Simulation summary

When the (100) surface plane of ordered Hf0.5Zr0.5NbSi [I4mm] (7.6 Å thin film) is calculated with HSE, the work function Φ is 3.9 eV.
We ran HSE on a neutral Ta vacancy (8-fold site) in Ta3W4 [I4/mmm] (35-atom cell, Ta-rich) (remark: doubtful: it includes the strain energy of another functional's geometry) and found that its ΔEf is 5.8 eV.
When a phosphorus atom occupying a selenium lattice site (site 3 of 3) in Sb4Se3 [C2/m] (1-in-18 replacement) is calculated with TM (remark: doubtful: it includes the strain energy of another functional's geometry), the substitutional energy is 0.7 eV.
We ran DFT-LDA on Nb2VC2 [P4/mbm] and found that its ΔHf is -0.4 eV atom⁻¹.
We ran GGA-PBEsol on Hf2Sn [Cmcm] and found that its volume is 21 Å³/atom.
When a (10-10)-oriented film of Sc3Ir2In3 (ca. 13 Å thick, in the ordered crystal's own setting, outermost Sc sites occupied by Hf) is calculated with GGA-PBEsol, the work function Φ is 4.0 eV.
When the (110) surface plane of V4Mo5 [I4/mmm] (12.9 Å thin film) is calculated with r²SCAN, the electronic DOS in a window of about ±0.2 eV centered on the Fermi energy is 0.742 states/eV per atom.
When a phosphorus atom occupying a carbon lattice site (next to 3 Mo and 3 Ta) in Ta2Mo5C3N4 [P-6m2] (with 16.7% phosphorus) is calculated with HSE, the electronic DOS in a window of about ±0.4 eV centered on the Fermi energy is 0.327 states/eV per atom.
We ran MACE-MPA-0 (machine-learned potential) on the (110) surface plane of Cr3Pd2 [I4/mmm] (3.9 Å thin film) and found that its surface energy per unit area is 1.6 J/m2.
When the (110) surface plane of ordered Hf0.2Ti0.8N [I4/mmm] (8.6 Å thin film) is calculated with HSE, the work function Φ is 2.3 eV.
When a neutral cobalt monovacancy in Sr2CoZnO2Se2 [Cm] (32-atom cell, μi = μi(pure element)) is calculated with GGA-PBEsol, the ΔEf is 1.0 eV.
We ran r²SCAN on a neutral Al-on-As antisite (site 5 of 6) in Ga2AlAs3 [P3m1] (36-atom cell, from the pure elements) (remark: doubtful) and found that its ΔEf is 2.8 eV.
When Sc2Zn [Pnma] is calculated with GGA-PBEsol, the volume is 20 Å³/atom.
We ran r²SCAN on the (001) surface of CsAlTe2 [C2/c] (11.9 Å film) and found that its E_vac − E_CBM is 2.5 eV.
We ran rMS-RPBEl on Mn substituting for Sn in SnSb2Te4 [R-3m] (1 in 4) (remark: doubtful: it includes the strain energy of another functional's geometry) and found that its substitutional energy is 0.0 eV.
We ran vdW-DF-cx on Si substituting for Al in Pb2AlTaO6 [R-3] (1 in 4) (remark: doubtful: it includes the strain energy of another functional's geometry) and found that its substitutional energy is 3.0 eV.
When a titanium atom occupying a niobium lattice site (next to 2 Au and 12 Nb) in Nb3Au2 [I4/mmm] (1-in-15 replacement) is calculated with PET-OMat-S (machine-learned potential), the substitutional energy is 0.0 eV.
We ran HSE on the (100) surface plane of lanthanum platinum borocarbide [I4/mmm] (3.8 Å thin film) (remark: doubtful: it includes the strain energy of another functional's geometry) and found that its surface energy per unit area is 1.7 J/m2.
When a 2D slab of NbS2F2 [P-1] (layer number N = 1) is calculated with HISS, the E_vac − E_CBM is 3.2 eV.
When the (110) surface plane of TiPd3Zn2 [P4/mmm] (8.1 Å thin film) is calculated with r2SCAN+D3(BJ)-ATM, the work function Φ is 4.4 eV.
We ran r2SCAN+rVV10 on a neutral palladium monovacancy (12-fold site) in Pd5SnSi [P4/mmm] (28-atom cell, μi = μi(pure element)) and found that its ΔEf is 1.3 eV.
We ran DFT-LDA on a neutral Ta-on-W antisite (site 2 of 2) in TaW3Se8 [Imm2] (24-atom cell, from the pure elements) (remark: doubtful: it includes the strain energy of another functional's geometry) and found that its ΔEf is -0.8 eV.
When the (100) surface plane of SrPd2InSi [P4/nmm] (4.3 Å thin film) is calculated with r2SCAN+SOC, the surface energy per unit area is 0.9 J/m2.
We ran GGA-PBEsol on a (10-11) film of Ta7Cr6 (about 8 Å thick, with W for the outermost Cr) and found that its average nearest-neighbor distance is 2.514 angstrom, its distance between the outermost atomic planes is 7.802 angstrom and its dNN between a substituted site and the rest of the film is 2.604 angstrom.
We ran r²SCAN on a titanium atom occupying a tantalum lattice site in ordered Ta0.5Nb0.5W2 [P-3m1] (1-in-6 replacement) and found that its substitutional energy is 0.1 eV.
We ran r²SCAN on neutral magnesium on the aluminum site in Ca3Mg2Al [P2/m] (48-atom simulation cell) and found that its electronic DOS in a window of about ±0.4 eV centered on the Fermi energy is 0.656 states/eV per atom.
When InVSe2 [P-6m2] is calculated with r²SCAN, the cell parameter a is 3.331 angstrom, the unit cell dimension c is 9.057 angstrom, the crystal density is 6.177 g/cm³, the average nearest-neighbor distance is 2.597 angstrom and the smallest interatomic separation is 2.469 angstrom.
When P substituting for S in Cs2PdS2 [Immm] (1 in 14) is calculated with WC (remark: doubtful: it includes the strain energy of another functional's geometry), the substitutional energy is 1.9 eV.
We ran r²SCAN on the (100) surface plane of ScTi2PtN [I4/mcm] (11.4 Å thin film) and found that its surface energy per unit area is 2.1 J/m2.
When P substituting for S (6-fold site) in BaScCuS3 [Cmcm] (1 in 18) is calculated with r²SCAN, the substitutional energy is 2.7 eV.
When the (11-20) surface of BaIrGeO6 [P312] (5.1 Å film) is calculated with HSE (remark: not the ground state), the E_vac − E_CBM is 4.9 eV.
When La2Ni3PdAu3 [Cm] is calculated with r²SCAN, the volume is 18 Å³/atom.